{"formula": "ZrNbMn", "sg": "Imma", "xc": "SevenNet-0 (machine-learned potential)", "remark": "doubtful: it relaxed to a cell whose proportions differ from the given one's by over 8%", "bulk modulus K [GPa]": 164}
{"formula": "Hg2STe", "sg": "P3m1", "xc": "PET-OMAD-S (machine-learned potential)", "bulk modulus K [GPa]": 47}
{"formula": "PbV₃O₈", "sg": "Cmmm", "xc": "MACE-MPA-0 (machine-learned potential)", "bulk modulus K [GPa]": 190}
{"formula": "SiGe", "sg": "R-3m", "xc": "GGA-PBEsol", "bulk modulus K [GPa]": 81}
{"formula": "Mg", "sg": "Fm-3m", "observed": "Mg (P63/mmc): bulk modulus = 36.9 GPa", "xc": "EAM (force field)", "bulk modulus K [GPa]": 34}
{"formula": "Y4AsO4Cl", "sg": "C2/m", "xc": "SevenNet-l3i5 (machine-learned potential)", "bulk modulus K [GPa]": 72}
{"formula": "Mg₇Zr", "sg": "Fm-3m", "xc": "GGA-PBE", "bulk modulus K [GPa]": 44}
{"formula": "ZrWGe2Si2", "sg": "Amm2", "xc": "PET-OMat-S (machine-learned potential)", "bulk modulus K [GPa]": 136}
{"formula": "ScNbO₄", "sg": "P2₁", "xc": "SevenNet-l3i5 (machine-learned potential)", "bulk modulus K [GPa]": 186}
{"formula": "CdSiMoO6", "sg": "P312", "xc": "PET-OMat-S+D3(BJ) (machine-learned potential)", "bulk modulus K [GPa]": 136}
{"formula": "ordered Hg₀.₅Mg₀.₅S₀.₇₅Se₀.₂₅", "sg": "P3m1", "xc": "PET-OMAD-S (machine-learned potential)", "bulk modulus K [GPa]": 54}
{"formula": "YSc₂AlN₄", "sg": "C2/m", "xc": "PET-MAD-S 1.6 (machine-learned potential)", "bulk modulus K [GPa]": 183}